Computed values

formula & space group & method & B/G ratio & speed of sound (longitudinal) [km/s] & shear-wave speed c$_s$ [km/s] & Debye-averaged speed of sound [km/s] & T$_{Debye}$ [K] & minimum lattice thermal conductivity κ$_{min}$ [W m⁻¹ K⁻¹] \\
\hline
orthorhombic MgB$_2$C$_2$ & Cmce, #64 & r²SCAN & 1.48 & 11.3 & 6.77 & 7.49 & 1053 & 3.1 \\